Task: estimate the HSE06 hybrid DFT result for Cs2NaLuF6 (Fm-3m).
Answer: theoretical band gap 9.03 eV

Q: What does HSE06 hybrid DFT give for CsBC3ClF9 (P213)?
A: The theoretical band gap is 8.40 eV.

Q: What does HSE06 hybrid DFT give for Ca2FePdO6 (C2/m)?
A: The theoretical band gap is 0.13 eV.

Task: estimate the r2SCAN meta-GGA result for SrGaGe (P6_3/mmc).
Answer: theoretical band gap 0.00 eV

Q: What does r2SCAN+U give for Zn3Mn6O16 (P2_1)?
A: The theoretical band gap is 0.22 eV.

Q: What does HSE06 hybrid DFT give for ZnGeAs2 (P-4m2)?
A: The theoretical band gap is 0.20 eV.
Experimentally, ZnGeAs2 (I-42d) has a band gap of 1.15 eV.

Task: estimate the HSE06 hybrid DFT result for RbK2PdF5 (P4/mbm).
Answer: theoretical band gap 4.70 eV

Q: What does HSE06 hybrid DFT give for Li2HfTiRh2Ge2 (P-4m2)?
A: The theoretical band gap is 1.86 eV.

Q: What does HSE06 hybrid DFT give for KCo(SO4)2 (C2/m)?
A: The theoretical band gap is 2.46 eV.

Task: estimate the r2SCAN meta-GGA result for Ba2Pt3O8 (R-3m).
Answer: theoretical band gap 0.56 eV

Task: estimate the r2SCAN meta-GGA result for CuSb(PO4)2 (P2_1/m).
Answer: theoretical band gap 0.18 eV

Q: What does r2SCAN+rVV10 give for CsAgMgTe2 (I-4m2)?
A: The theoretical band gap is 2.24 eV.

Q: What does HSE06 hybrid DFT give for Ba3SrTi4O12 (I4mm)?
A: The theoretical band gap is 3.32 eV.

Task: estimate the HSE06 hybrid DFT result for Rb3PbSn2Cl9 (P-3m1).
Answer: theoretical band gap 1.67 eV

Task: estimate the r2SCAN meta-GGA result for Zr3Mn7Fe2 (R-3m).
Answer: theoretical band gap 0.00 eV

Task: estimate the HSE06 hybrid DFT result for Na4SmDy3S8 (R-3m) (remark: 4f levels left out).
Answer: theoretical band gap 3.16 eV

Q: What does HSE06 hybrid DFT give for CrCmTeO6 (P-31c)?
A: The theoretical band gap is 4.06 eV.

Task: estimate the r2SCAN+rVV10 result for Pb3Po2I2 (C2/m).
Answer: theoretical band gap 1.02 eV

Task: estimate the HSE06 hybrid DFT result for MnPoI6 (P-31m).
Answer: theoretical band gap 2.38 eV

Q: What does HSE06 hybrid DFT give for Cu2O(SeO4) (C2/m)?
A: The theoretical band gap is 3.32 eV.

Q: What does HSE06 hybrid DFT give for Ba2NiRuO6 (P6_3/mmc)?
A: The theoretical band gap is 0.00 eV.

Task: estimate the HSE06 hybrid DFT result for Ba2CuZnCr2F14 (C2/c).
Answer: theoretical band gap 4.38 eV

Task: estimate the HSE06 hybrid DFT result for AuAlTe2 (Cc).
Answer: theoretical band gap 1.50 eV

Q: What does HSE06 hybrid DFT give for PdAsSe3 (P21/m)?
A: The theoretical band gap is 0.00 eV.